First-principles data

We ran r2SCAN on F8HgLaRb2 (No. 2) and found that its formation energy relative to the convex hull is 59 meV/atom, its crystal binding energy relative to isolated atoms is 3.98 eV atom⁻¹, its mass per unit volume is 5.09 g/cc and its ΔEf with SOC is -2.910 eV atom⁻¹.
When Al2CuIr2PdTi2 (No. 115) is calculated with r2SCAN, the density of electronic states at εF is 0.64 per eV per atom.